Task: estimate the PBE+D3(BJ) result for a sheet of HfTe2 (P-3m1) (1-layer slab).
Answer: heat of formation -0.68 eV per atom

Task: estimate the PBE result for Ba4I5Cl3 (Pm) (remark: doubtful: it includes the strain energy of another functional's geometry).
Answer: heat of formation -2.14 eV per atom

Q: What does optB88-vdW give for SnGeS4 (P2/m)?
A: The heat of formation is -0.43 eV per atom.

Task: estimate the PBEsol result for ScOs2 (P63/mmc).
Answer: heat of formation -0.37 eV per atom

Q: What does r2SCAN+D4 give for Sb3GaSe2S2Te2 (Cm)?
A: The heat of formation is -0.27 eV per atom.

Task: estimate the PBEsol result for KH2OCl3 (Pc).
Answer: heat of formation -1.07 eV per atom

Q: What does LDA give for a sheet of ScCl3 (R-3) (1-layer slab)?
A: The heat of formation is -2.38 eV per atom.

Task: estimate the PBEsol result for Mg3LiAu2 (P-3m1).
Answer: heat of formation -0.53 eV per atom